Simulation summary

* ordered W0.5Mo0.5B2 (R3m, no. 160), C_B (site 3 of 4), 6.25% C: MS2 electronic density of states near the Fermi level (within about 0.4 eV) 0.289 states/eV per atom
* Bi2O2Se (I4/mmm), neutral O vacancy, 25-atom cell, from the pure elements: MACE-MPA-0 (machine-learned potential) E_form 3.23 eV